Calculated properties

Crystal & Case & Theory & Remark & ¹¹⁵In C_Q [MHz] \\
\hline
amorphous InGaZnO4 (cooled at 3 K/ps) & In atom (bonded to 5 O; 3.86 Å from the defect) at an O vacancy holding two H (charge 0; as two H on metals; the missing O was bonded to 3 Ga; nearest metals Ga at 1.6 Å, Ga at 2.1 Å, Ga at 2.8 Å, Ga at 2.9 Å and Zn at 3.3 Å) & LAK on r2SCAN geometries & such values missed their lab check, which had only other elements; a learned potential made the glass; includes a lasting rearrangement of the glass & -277 \\